## Si₄TaTi [P2₁/m, #11], P21/m order with 33% unlike pairs
vdW-DF-C09 results
remark: doubtful: it includes the strain energy of another functional's geometry
E − E(P21/m order, 67% unlike pairs): 0.327 meV per atom